Computed values

compound  space group  method  remark  flatness of the equilibrium shape
AlCr2O6  P321  r2SCAN  with most of the surface rearranged  1